Q: What does r2SCAN+U give for Mg$_{3}$MnO$_{4}$ (space group R$\bar{3}$m)?
A: The net magnetic moment μ is 0.0 Bohr magnetons per atom.

Q: What does r2SCAN+rVV10 give for TaNb (space group Cmmm)?
A: The net magnetic moment μ is 0.0 Bohr magnetons per atom.

Q: What does r2SCAN meta-GGA give for Ba$_{4}$LiO$_{12}$Ta$_{3}$ (space group Im$\bar{3}$m)?
A: The net magnetic moment μ is 0.0 Bohr magnetons per atom.

Task: estimate the r2SCAN meta-GGA result for C$_{2}$HfNb (space group R$\bar{3}$m).
Answer: net magnetic moment μ 0.0 Bohr magnetons per atom

Task: estimate the r2SCAN+rVV10 result for CuLa$_{3}$Si$_{2}$ (space group Pnma) (remark: the magnetic order is undecided).
Answer: net magnetic moment μ 0.3 Bohr magnetons per atom

Task: estimate the r2SCAN meta-GGA result for B$_{16}$P$_{16}$PdSi$_{31}$ (space group C2).
Answer: net magnetic moment μ 0.0 Bohr magnetons per atom

Q: What does r2SCAN meta-GGA give for Ca$_{4}$O$_{9}$Sb$_{2}$ (space group P$\bar{3}$c1)?
A: The net magnetic moment μ is 0.0 Bohr magnetons per atom.

Q: What does DFT-LDA give for FeIn$_{3}$ (space group P4$_{2}$/mnm)?
A: The net magnetic moment μ is 0.0 Bohr magnetons per atom.

Task: estimate the r2SCAN meta-GGA result for AgGaMgTe$_{3}$ (space group I$\bar{4}$2d).
Answer: net magnetic moment μ 0.0 Bohr magnetons per atom

Q: What does r2SCAN meta-GGA give for NaPd6Sn4 (space group P-6m2)?
A: The net magnetic moment μ is 0.0 Bohr magnetons per atom.

Q: What does HSEsol give for Ag$_{8}$BGa$_{7}$S$_{8}$Te$_{8}$ (space group P1)?
A: The net magnetic moment μ is 0.0 Bohr magnetons per atom.

Q: What does r2SCAN meta-GGA give for Mg$_{31}$P$_{32}$PbRu$_{32}$ (space group Cm)?
A: The net magnetic moment μ is 0.0 Bohr magnetons per atom.

Task: estimate the DFT (PBEsol) result for MnSiY (space group P4/nmm) (remark: the magnetic order is undecided).
Answer: net magnetic moment μ 0.6 Bohr magnetons per atom

Task: estimate the r2SCAN+rVV10 result for Hg$_{5}$In$_{2}$Se$_{8}$ (space group I$\bar{4}$m2).
Answer: net magnetic moment μ 0.0 Bohr magnetons per atom

Q: What does r2SCAN meta-GGA give for F$_{40}$GeMg$_{7}$Sb$_{8}$ (space group P1)?
A: The net magnetic moment μ is 0.0 Bohr magnetons per atom.

Task: estimate the r2SCAN+rVV10 result for As$_{16}$In$_{15}$Ta (space group I$\bar{4}$3m) (remark: the magnetic order is undecided).
Answer: net magnetic moment μ 0.1 Bohr magnetons per atom

Q: What does r2SCAN+rVV10 give for C$_{2}$Sc$_{3}$ (space group R$\bar{3}$m)?
A: The net magnetic moment μ is 0.0 Bohr magnetons per atom.

Task: estimate the HSE06 hybrid DFT result for Gd$_{7}$Ni$_{8}$O$_{16}$Ti (space group P$\bar{1}$) (remark: the magnetic order is undecided).
Answer: net magnetic moment μ 1.3 Bohr magnetons per atom

Q: What does r2SCAN+rVV10 give for PdSe$_{3}$Sn (space group C2/m)?
A: The net magnetic moment μ is 0.0 Bohr magnetons per atom.

Task: estimate the r2SCAN meta-GGA result for BNaO$_{4}$Zn$_{2}$ (space group P2$_{1}$/c).
Answer: net magnetic moment μ 0.0 Bohr magnetons per atom

Q: What does r2SCAN+U give for HfMoO$_{4}$ (space group C2/m)?
A: The net magnetic moment μ is 0.0 Bohr magnetons per atom.

Task: estimate the r2SCAN+U+rVV10 result for La2NiTiO6 (space group P21/c).
Answer: net magnetic moment μ 0.0 Bohr magnetons per atom

Task: estimate the r2SCAN meta-GGA result for MgV36Rh17C18 (space group P-6m2).
Answer: net magnetic moment μ 0.0 Bohr magnetons per atom

Q: What does r2SCAN meta-GGA give for BeIn$_{8}$Te$_{16}$Y$_{7}$ (space group C2)?
A: The net magnetic moment μ is 0.0 Bohr magnetons per atom.

Task: estimate the r2SCAN+rVV10 result for Ho$_{5}$O$_{12}$V$_{2}$ (space group C2/m) (remark: 4f moments left out; the magnetic order is undecided).
Answer: net magnetic moment μ 0.1 Bohr magnetons per atom

Task: estimate the r2SCAN+U result for triclinic Mn16Si15O48C (space group #1).
Answer: net magnetic moment μ 0.0 Bohr magnetons per atom

Task: estimate the r2SCAN+rVV10 result for FeGaMn$_{4}$ (space group Immm).
Answer: net magnetic moment μ 0.8 Bohr magnetons per atom

Q: What does r2SCAN meta-GGA give for Sr2HgIn3 (space group Cm)?
A: The net magnetic moment μ is 0.0 Bohr magnetons per atom.

Task: estimate the HSE06 hybrid DFT result for Y4Cu4W7O28(SO4) (space group P1).
Answer: net magnetic moment μ 0.0 Bohr magnetons per atom

Task: estimate the r2SCAN meta-GGA result for LiN$_{2}$ (space group P6$_{3}$/mmc).
Answer: net magnetic moment μ 0.0 Bohr magnetons per atom

Q: What does r2SCAN meta-GGA give for Al$_{4}$Tb (space group Imma) (remark: 4f moments left out)?
A: The net magnetic moment μ is 0.0 Bohr magnetons per atom.

Q: What does r2SCAN+rVV10 give for Ge$_{3}$S$_{4}$Sr (space group Pm)?
A: The net magnetic moment μ is 0.0 Bohr magnetons per atom.